Task: estimate the DD-PBE0 on HSE06 geometries result for N on P's site next to a vacancy of In in zinc-blende InP in F-43m (charge -2, spin 1/2, about Cs symmetry, nucleus: P with 3 In at 2.55 to 2.56 Å, with the most spin) (remark: the isotropic part lacks core polarization).
Answer: A_iso(³¹P) 230 MHz and dipolar ³¹P hyperfine coupling T (A∥ = A_iso + 2T) 223 MHz

Q: What does HSE give for S substituting for P paired with S substituting for P in GaP (charge +1, spin 1/2, about C2v symmetry, nucleus: P with 4 Ga at 2.35 to 2.36 Å, 9.7 Å from the atom with the most spin, mean of 4 alike) (remark: this charge is never the stable one; the isotropic part lacks core polarization)?
A: The A_iso(³¹P) is 7.09 MHz and the dipolar ³¹P hyperfine coupling T (A∥ = A_iso + 2T) is 0.18 MHz.